Calculations on Na3VO4 (space group Pnma) with r²SCAN yield an E_f of -2.33 eV per atom. In experiments on Na3VO4 (phase not stated), the formation enthalpy is -420 kcal/mol (298 K).

With r²SCAN, we obtain for Pb5Bi3Te10 (space group P-3m1) an E_f of -0.36 eV per atom.